compound  space group  theory  result
intermetallic YNiGa  Pnma  r²SCAN  elastic shear modulus 30.5 GPa; elastic modulus 83.0 GPa; Poisson ratio 0.36; volumetric mass density 6.75 g/cm3; K 97.5 GPa; Ranganathan–Ostoja-Starzewski anisotropy index 1.2
cerium actinium nitride (Ce$_{5}$AcN$_{6}$)  C2/m  HSE06  calculated energy band gap 0.00 eV
strontium magnesium germanide (SrMg$_{5}$Ge$_{2}$)  Immm  r²SCAN  Ge 4s orbital occupancy per atom 1.8; occupied Ge 4s band center relative to the Fermi level -8.66 eV; Ge 4p orbital occupancy per atom 4.5; occupied Ge 4p band center relative to the Fermi level -2.59 eV
barium palladium bismuth antimonide (Ba$_{2}$Pd$_{4}$BiSb$_{3}$)  P$\bar{4}$m2  r²SCAN+rVV10  Ba 5p orbital occupancy per atom 6.0; occupied Ba 5p band center relative to the Fermi level -13.46 eV; Pd 4d orbital occupancy per atom 9.4; occupied Pd 4d band center relative to the Fermi level -3.11 eV; Bi 6s orbital occupancy per atom 1.8; occupied Bi 6s band center relative to the Fermi level -11.05 eV
chromium vanadium oxide (CrV$_{2}$O$_{4}$)  I4$_{1}$/a  r²SCAN+U  volume per atom 10.7 Å³ per atom
intermetallic MnNi$_{5}$  Cmmm  r²SCAN  resistivity–mean free path product along the worst axis 11.0 ×10⁻¹⁶ Ω m²; spin polarisation of the current 63 %
CdBeSe2  Cm  r²SCAN  average Bader charge of Cd 0.80 e; average Bader charge of Be 1.64 e; average Bader charge of Se -1.22 e
Cs2Rb2PtO4  C2/m  HSE06  largest sphere-integrated Pt moment magnitude 0.71 μ_B; largest sphere-integrated O moment magnitude 0.36 μ_B
vanadium germanide (V$_{6}$Ge$_{5}$)  Ibam  r²SCAN  elastic shear modulus 95.6 GPa; elastic modulus 228 GPa; Poisson ratio 0.19; volumetric mass density 7.05 g/cm3; K 123 GPa; Ranganathan–Ostoja-Starzewski anisotropy index 0.13
intermetallic Nb$_{6}$PdGa  Pm$\bar{3}$  r²SCAN  magnetisation μ$_{0M}$ 0.14 T; Fermi-level spin polarization 16 %
RbLiSi$_{2}$O$_{5}$  P2$_{1}$  r²SCAN shifted to the HSE06 gap  n(0) 1.55; high-frequency dielectric constant 2.42; index of refraction at 589 nm 1.57; long-wavelength birefringence 0.013; refractive-index anisotropy at 589 nm 0.013; V-number 78
intermetallic Mg$_{3}$Pd$_{5}$Ag  P6$_{3}$/mcm  r²SCAN  C$_{abs}$/V of a small sphere in water (400–700 nm) 23 μm²/μm³; C$_{abs}$/V of a small sphere in water (700–1350 nm) 5.6 μm²/μm³
intermetallic Co$_{2}$TaIn  Fm$\bar{3}$m  r²SCAN  DOS(E$_{F}$) (with SOC) 0.20 per eV per atom
Ca$_{2}$Mg(NO$_{3}$)$_{6}$·12H$_{2}$O  R$\bar{3}$  r²SCAN+rVV10 shifted to the HSE06 gap  photon energy at which the direct absorption coefficient reaches 1 μm⁻¹ 5.83 eV; calculated onset energy in excess of the band gap E$_{g}$ 0.00 eV; photon energy at which the direct absorption coefficient reaches 10 μm⁻¹ 6.75 eV; direct absorption coefficient at 589 nm 0.00 per μm; photovoltaic efficiency limit of a 0.5 μm film from direct optical transitions 0.0 %
Rb4AuICl2  P2/m  HSE06  calculated min. direct gap 3.82 eV; calculated E$_{g}$ (with SOC) 3.75 eV; calculated smallest direct gap including spin–orbit coupling (SOC) 3.75 eV
Ca2Ni4GeSb3  P-4m2  r²SCAN  absorptive part of the interband relative permittivity at 3 eV 8.0; absorptive part of the interband relative permittivity at 5 eV 7.3
scandium chromium telluride (ScCr$_{2}$Te$_{4}$)  C2/m  r²SCAN+rVV10  ħω_p 1.68 eV; rms Fermi velocity ⟨v_F²⟩^(1/2) 2.83 ×10⁵ m/s; ρ·λ 53.1 ×10⁻¹⁶ Ω m²; minimum plasma energy ħω_p 1.50 eV; max. plasma freq. 1.81 eV; ρλ along the most favorable axis 45.4 ×10⁻¹⁶ Ω m²
calcium bismuth oxide (CaBi$_{2}$O$_{4}$)  C2/m  r²SCAN+rVV10  valence-band separation E$_{v1}$ − E$_{v2}$ 0.19 eV
Cu3Au-type TiZn$_{3}$  -  r²SCAN  unscreened free-carrier plasma energy ħω_p 3.85 eV; first (lowest) plasmon energy 14.44 eV; localized surface plasmon resonance quality factor −ε$_{1}$/ε$_{2}$ at 633 nm 0.36; opaque-surface solar absorptance α$_{sol}$ 44 %; visible light transmittance of a 10 nm film 40 %; average interband contribution to Im(ε) in the 800–2500 nm range 42
Ga$_{2}$(HPO$_{3}$)$_{3}$·4H$_{2}$O  P2$_{1}$  r²SCAN  elastic tensor component C$_{46}$ 3.9 GPa
ScHf4N5  I4/m  r²SCAN  elastic tensor component C$_{11}$ 550 GPa; elastic tensor component C$_{12}$ 146 GPa; elastic tensor component C$_{13}$ 116 GPa; elastic tensor component C$_{33}$ 575 GPa; elastic tensor component C$_{44}$ 150 GPa; elastic tensor component C$_{66}$ 179 GPa
AgCuSe  C2/m  r²SCAN  absorptive part of the interband relative permittivity at 0.5 eV 0.87; absorptive part of the interband relative permittivity at 0.75 eV 1.1; absorptive part of the interband relative permittivity at 1 eV 6.2; absorptive part of the interband relative permittivity at 1.25 eV 7.7; absorptive part of the interband relative permittivity at 1.5 eV 8.1; absorptive part of the interband relative permittivity at 2 eV 5.1
intermetallic BaMgPtAl  R3m  r²SCAN  ħω_p 4.16 eV; rms Fermi velocity ⟨v_F²⟩^(1/2) 6.22 ×10⁵ m/s; ρ·λ 19.8 ×10⁻¹⁶ Ω m²; minimum plasma energy ħω_p 1.00 eV; max. plasma freq. 5.04 eV; ρλ along the most favorable axis 13.7 ×10⁻¹⁶ Ω m²
C$_{10}$H$_{11}$N$_{3}$O$_{2}$  P$\bar{1}$  HSE06  calculated energy band gap 2.03 eV
intermetallic SrCa$_{2}$Zn  P4mm  r²SCAN  Fermi-level DOS projected onto Sr 4d orbitals (per eV per Sr atom) 0.99; Fermi-level DOS projected onto Ca 3d orbitals (per eV per Ca atom) 0.76; Fermi-level DOS projected onto Zn 3d orbitals (per eV per Zn atom) 0.006
C10H16N4O7Zn  P-1  r²SCAN+rVV10 shifted to the HSE06 gap  photon energy at which the direct absorption coefficient reaches 1 μm⁻¹ 4.86 eV; calculated onset energy in excess of the band gap E$_{g}$ 0.17 eV; photon energy at which the direct absorption coefficient reaches 10 μm⁻¹ 5.10 eV; direct absorption coefficient at 589 nm 0.00 per μm; photovoltaic efficiency limit of a 0.5 μm film from direct optical transitions 0.0 %
intermetallic Hf$_{3}$Fe$_{2}$Zn$_{3}$  P$\bar{6}$2m  r²SCAN  absorptive part of the interband relative permittivity at 0.5 eV 69; absorptive part of the interband relative permittivity at 0.75 eV 45; absorptive part of the interband relative permittivity at 1 eV 49; absorptive part of the interband relative permittivity at 1.25 eV 39; absorptive part of the interband relative permittivity at 1.5 eV 32; absorptive part of the interband relative permittivity at 2 eV 20
yttrium sulfide (Y$_{5}$S$_{6}$)  C2/m  r²SCAN  unscreened free-carrier plasma energy ħω_p 4.38 eV; minimum Drude plasma frequency over polarization directions 3.90 eV; first (lowest) plasmon energy 2.18 eV; width of the transparency window above the plasmon 1.17 eV; localized surface plasmon resonance quality factor −ε$_{1}$/ε$_{2}$ at 633 nm 1.1; opaque-surface solar absorptance α$_{sol}$ 48 %
intermetallic La$_{3}$Mg$_{3}$In$_{8}$  Immm  r²SCAN  absorptive part of the interband relative permittivity at 3 eV 16; absorptive part of the interband relative permittivity at 5 eV 5.3
intermetallic LaMgPd  P$\bar{6}$2m  r²SCAN  incompressibility 63 GPa
scandium magnesium nitride (Sc$_{3}$MgN)  Cm  r²SCAN  magnetisation μ$_{0M}$ 0.16 T; Fermi-level spin polarization 0.0 %
intermetallic Sc$_{6}$Au$_{5}$Sn  Immm  r²SCAN  EFG tensor eigenvalue V$_{zz}$ for Sn -3.80 ×10²¹ V/m²; asymmetry parameter of the electric field gradient at Sn 0.03